When O grain boundary diffusion along the Σ9 (114)[1-10] symmetric tilt boundary in fcc Cu is calculated with RPBE (remark: the same calculation in r2SCAN missed its lab check), the segregation energy, E_seg, with respect to the most stable bulk site in Cu (negative for attraction) is -0.57 eV.